formula & symmetry & system & functional & remark & surface formation energy [J m⁻²] \\
\hline
WPt$_{3}$ & No. 139 & (100) facet, 5.9 Å film & PBEsol & doubtful: it includes the strain energy of another functional's geometry & 2.91 \\